## CO* dissociation to C* and O* on Ir(211) at a precoverage of 9.1 CO nm⁻², surface cell area 1.09 nm²
optB88-vdW//rev-vdW-DF2 results
remark: the same calculation in rev-vdW-DF2 missed its lab check on clean surfaces' barriers
intrinsic activation energy of the surface step, from the adsorbed reactant: 2.84 eV
reverse E$_a$ relative to isolated adsorbed products: 1.05 eV
transition-state energy referenced to the vapor-phase reactant: 1.25 eV
coverage-induced shift of the transition-state energy from its clean-surface value, both relative to the gas phase: 1.47 eV

## reaction Al(CH3)2Cl* → Al(CH3)Cl* + CH3* on Al-terminated RuAl(100) precovered with 2.5 (EtCp) per nm², surface cell area 1.61 nm²
rev-vdW-DF2 results
remark: this method missed its lab check on clean surfaces' barriers; the barrier may be too high, as the path starts above the reactants' lowest state; the saddle has no imaginary mode on a rigid slab; the layer rearranges into a higher form than its reference, and a lower one may exist; the search may have missed a lower arrangement of the layer
intrinsic activation energy of the surface step, from the adsorbed reactant: 0.86 eV
transition-state energy referenced to the vapor-phase reactant: 0.03 eV

## bond scission of adsorbed PtHF$_5$ that gives PtF$_5$* and H* on platinum (111)
optB88-vdW//rev-vdW-DF2 results
remark: the same calculation in rev-vdW-DF2 missed its lab check; the path may rise further; only an estimate, as no saddle converged; further bonds break past the saddle
intrinsic activation energy of the surface step, from the adsorbed reactant: 1.04 eV

## MoO$_2$(CH$_3$)I(ads) → MoO$_2$I(ads) + CH$_3$(ads) on Mo(111)
optB88-vdW//rev-vdW-DF2 results
remark: the same calculation in rev-vdW-DF2 missed its lab check; the top lies below the separated reactants or products
intrinsic activation energy of the surface step, from the adsorbed reactant: -0.04 eV

## reaction AlCpCl* → AlCl* + (Cp)* on Al/Cu-terminated η2-CuAl(001) (axes b < c < a)
rev-vdW-DF2 results
remark: this method missed its lab check
intrinsic activation energy of the surface step, from the adsorbed reactant: 0.31 eV

## scission of surface-bound CH$_3$N(CH$_3$)CH$_2$CHN(CH$_3$)CH$_3$ into surface-bound CH$_3$N(CH$_3$)CH$_2$CH and N(CH$_3$)$_2$ on the Co/Si termination of CoSi$_2$(110)
r2SCAN+rVV10//rev-vdW-DF2 results
remark: the same calculation in rev-vdW-DF2 missed its lab check
intrinsic activation energy of the surface step, from the adsorbed reactant: 0.99 eV

## elementary step CH$_3$CH(CH$_3$)OH* ⟶ CH$_3$C(CH$_3$)OH* + H* on a Ru(0001) surface precovered with trimethylenemethane, C(CH2)3, at 2.9 nm⁻², 1.02 nm² cell, tmm: trimethylenemethane
rev-vdW-DF2 results
remark: this method missed its lab check on clean surfaces' barriers
intrinsic activation energy of the surface step, from the adsorbed reactant: 1.38 eV
transition-state energy referenced to the vapor-phase reactant: 1.04 eV

## reaction TiCpCl3* → Ti(cyclo[CCHCHCHCH])Cl3* + H* on Si-terminated C54-TiSi2(111) precovered with 3.3 (Cp) per nm², surface cell area 1.82 nm²
r2SCAN+rVV10//rev-vdW-DF2 results
remark: the same calculation in rev-vdW-DF2 missed its lab check on clean surfaces' barriers; a lower path may have been missed
intrinsic activation energy of the surface step, from the adsorbed reactant: 1.79 eV
transition-state energy referenced to the vapor-phase reactant: 1.13 eV

## the reaction cyclo[CH(Si)CHCHCHCH]* → (Cp)* + Si* on Si-terminated Mo5Si3(110)
r2SCAN+rVV10//rev-vdW-DF2 results
remark: the same calculation in rev-vdW-DF2 missed its lab check
intrinsic activation energy of the surface step, from the adsorbed reactant: 0.93 eV

## the reaction Al(N(CH3)2)2* → Al(N(CH3)2)* + N(CH3)2* on Al-terminated θ-CuAl2(001) precovered with 13.7 O per nm², 1.46 nm² cell
r2SCAN+rVV10//rev-vdW-DF2 results
remark: the same calculation in rev-vdW-DF2 missed its lab check on clean surfaces' barriers; the surface itself rearranges; the layer rearranges into a lower form than its reference; the layer has a lower arrangement that the search missed; the saddle has no imaginary mode on a rigid slab; counts from the reactant's rearranged layer; may include a further rebuilding of the surface
intrinsic activation energy of the surface step, from the adsorbed reactant: 0.12 eV

## the reaction Rh(MeCp)(chd)* → Rh(MeCp)* + chd* on Rh(211) precovered with 7.3 CO per nm², 1.78 nm² cell, chd: 1,3-cyclohexadiene
rev-vdW-DF2 results
remark: this method missed its lab check on clean surfaces' barriers; the saddle has no imaginary mode on a rigid slab; the layer rearranges into a higher form than its reference, and a lower one may exist; the saddle is mainly another motion than the bond's breaking
intrinsic activation energy of the surface step, from the adsorbed reactant: 1.58 eV
transition-state energy referenced to the vapor-phase reactant: -0.80 eV

## reaction Al(C2H5)3* → Al(C2H5)2* + C2H5* on Al/Sc-terminated Al3Sc(111) precovered with 2.5 (MeCp) per nm², surface cell area 2.03 nm²
rev-vdW-DF2 results
remark: this method missed its lab check on clean surfaces' barriers; the surface itself rearranges; the layer rearranges into a higher form than its reference, and a lower one may exist; may include a further rebuilding of the surface
intrinsic activation energy of the surface step, from the adsorbed reactant: 1.07 eV

## reaction Si2Cl6* → 2 SiCl3* on Co/Si-terminated CoSi(100) precovered with 13.7 Si per nm², surface cell area 1.17 nm²
r2SCAN+rVV10//rev-vdW-DF2 results
remark: the same calculation in rev-vdW-DF2 missed its lab check on clean surfaces' barriers; the barrier may be too low, as DFT didn't follow the whole path; DFT didn't follow the whole path; the slab's lower magnetic state isn't used
intrinsic activation energy of the surface step, from the adsorbed reactant: 0.82 eV
transition-state energy referenced to the vapor-phase reactant: 0.20 eV

## CH$_3$N(CH$_3$)CH$_2$C(CH$_3$)O(ads) → CH$_3$CCH$_2$N(CH$_3$)CH$_3$(ads) + O(ads) on Al-terminated Ni$_2$Al$_3$(10-11)
RPBE//rev-vdW-DF2 results
remark: the barrier may be far too high, as the path may not begin at the reactant's lowest pose
intrinsic activation energy of the surface step, from the adsorbed reactant: 1.12 eV
transition-state energy referenced to the vapor-phase reactant: -0.62 eV

## reaction Si2H6* → 2 SiH3* on Ni-terminated δ-Ni2Si(100) (axes b < a < c) precovered with 2.9 CH2CHCH2 per nm², surface cell area 1.05 nm²
rev-vdW-DF2 results
remark: this method missed its lab check on clean surfaces' barriers; the layer rearranges into a higher form than its reference, and a lower one may exist; it may split as it lands; only an estimate, as no saddle converged
intrinsic activation energy of the surface step, from the adsorbed reactant: 0.77 eV

## decomposition of SiH$_3$CH$_3$* to SiH$_2$CH$_3$* + H* over silicon-terminated tetragonal WSi$_2$(112) with preadsorbed oxygen (12.9 atoms/nm²), surface cell area 1.24 nm²
rev-vdW-DF2 results
remark: this method missed its lab check on clean surfaces' barriers; the surface itself rearranges; may include a further rebuilding of the surface
intrinsic activation energy of the surface step, from the adsorbed reactant: 1.21 eV
reverse E$_a$ relative to isolated adsorbed products: 1.35 eV
transition-state energy referenced to the vapor-phase reactant: 0.63 eV

## the reaction SiHCl3* → SiCl3* + H* on Si-terminated TaSi2(10-12) precovered with 6.5 I per nm², 1.53 nm² cell
RPBE//rev-vdW-DF2 results
remark: the surface itself rearranges; an adsorbed state may be short-lived; the barrier may be too high, as the path starts above the reactants' lowest state; the layer rearranges into a higher form than its reference, and a lower one may exist; the search may have missed a lower arrangement of the layer; the reactant is unbound in this method, so this means little
intrinsic activation energy of the surface step, from the adsorbed reactant: 4.24 eV

## decomposition of surface-bound CHCHCHCCH to surface-bound CHCHCH and CHC on aluminum-terminated NiAl(100)
rev-vdW-DF2 results
remark: this method missed its lab check
intrinsic activation energy of the surface step, from the adsorbed reactant: 1.44 eV

## the reaction HfNF3* → HfF3* + N* on Hf/N-terminated HfN(100)
r2SCAN+rVV10//rev-vdW-DF2 results
remark: the same calculation in rev-vdW-DF2 missed its lab check; the saddle has no imaginary mode on a rigid slab
intrinsic activation energy of the surface step, from the adsorbed reactant: 3.34 eV

## dissociation of adsorbed CH$_2$CCHCCH to adsorbed CH$_2$CCHCC and H on Sc/Si-terminated ScSi(010) (unit cell with c < a < b)
r2SCAN+rVV10//rev-vdW-DF2 results
remark: the same calculation in rev-vdW-DF2 missed its lab check
intrinsic activation energy of the surface step, from the adsorbed reactant: 1.61 eV
transition-state energy referenced to the vapor-phase reactant: -2.21 eV

## dissociation of SiF$_3$N(CH$_3$)$_2$* into SiF$_2$N(CH$_3$)$_2$* and F* on the Si-terminated HfSi(210) surface (lattice parameters b < c < a)
rev-vdW-DF2 results
remark: this method missed its lab check; the barrier may be too low, as DFT didn't follow the whole path; DFT didn't follow the whole path
intrinsic activation energy of the surface step, from the adsorbed reactant: 0.21 eV
transition-state energy referenced to the vapor-phase reactant: -0.70 eV

## the reaction SiH3Cl* → SiH2Cl* + H* on Si-terminated Mo3Si(110) precovered with 3.7 PF3 per nm², 1.35 nm² cell
optB88-vdW//rev-vdW-DF2 results
remark: the same calculation in rev-vdW-DF2 missed its lab check on clean surfaces' barriers; the layer rearranges into a higher form than its reference, and a lower one may exist
intrinsic activation energy of the surface step, from the adsorbed reactant: 0.25 eV
reverse E$_a$ relative to isolated adsorbed products: 0.33 eV
transition-state energy referenced to the vapor-phase reactant: -0.56 eV
coverage-induced shift of the transition-state energy from its clean-surface value, both relative to the gas phase: 0.70 eV

## reaction Al(CH3CH(CH2)CH3)2(N(CH3)2)* → Al(CH3CH(CH2)CH3)2* + N(CH3)2* on Al-terminated D023-ZrAl3(110)
RPBE//rev-vdW-DF2 results
intrinsic activation energy of the surface step, from the adsorbed reactant: 0.50 eV
transition-state energy referenced to the vapor-phase reactant: 0.12 eV

## reaction CH3* → CH2* + H* on Si-terminated tetragonal MoSi2(112) precovered with 6.5 CH3 per nm², surface cell area 1.24 nm²
rev-vdW-DF2 results
remark: this method missed its lab check on clean surfaces' barriers; the surface itself rearranges; the layer rearranges into a higher form than its reference, and a lower one may exist; the layer has a lower arrangement that the search missed; may include a further rebuilding of the surface
intrinsic activation energy of the surface step, from the adsorbed reactant: 0.48 eV

## reaction Ti(N(CH3)2)3(Cp)* → Ti(N(CH3)2)2(Cp)* + N(CH3)2* on Si-terminated TiSi(210) (axes b < c < a)
optB88-vdW//rev-vdW-DF2 results
remark: the same calculation in rev-vdW-DF2 missed its lab check
intrinsic activation energy of the surface step, from the adsorbed reactant: 0.63 eV
transition-state energy referenced to the vapor-phase reactant: -0.71 eV